Computed values

ThOsPO (P4/nmm) was studied in DFT-r2SCAN, where its net spin moment equals 0.00 μB per atom.

Heusler Rh2CuSn (Fm-3m) was studied in DFT-r2SCAN, where its modulus of elasticity in shear equals 72 GPa and its elastic modulus equals 194 GPa.